Computed values

According to r²SCAN, monoclinic lanthanum gallium tin sulfide LaGa3SnS7 (P21/c, #14) has a first-neighbor distance r(Ga–S) of 2.21 Å, a first-neighbor distance r(Sn–S) of 2.68 Å and a first-neighbor distance r(La–S) of 2.93 Å.
According to r2SCAN+rVV10, monoclinic H3 P11 (Cm, #8) has a first-neighbor distance r(P–H) of 1.42 Å and a closest P–P contact distance of 2.20 Å.
According to r2SCAN+U, MgNiW2O8 (P1) has a first-neighbor distance r(W–O) of 1.74 Å, a first-neighbor distance r(Mg–O) of 1.99 Å and a first-neighbor distance r(Ni–O) of 2.01 Å.
According to r2SCAN+rVV10, K2ZnSe2 (Ibam) has a first-neighbor distance r(Zn–Se) of 2.49 Å and a first-neighbor distance r(K–Se) of 3.29 Å.